DFT results

- Li3AuO3 (P42/mnm), electrons: r2SCAN with spin–orbit coupling S (300 K, doping 1e+18 cm⁻³) -626 uV/K, S (300 K, doping 1e+19 cm⁻³) -429 uV/K, S (300 K, doping 1e+20 cm⁻³) -237 uV/K, S (300 K, doping 1e+21 cm⁻³) -86 uV/K